First-principles data

orthorhombic Al3 Fe1 V12 (Pmmm) / DFT (r2SCAN) / J_s: 0.12 T / spin polarization P at the Fermi energy: -7 %
Fe4Co (I4/mmm) / DFT (r2SCAN) / J_s: 2.51 T / spin polarization P at the Fermi energy: -39 %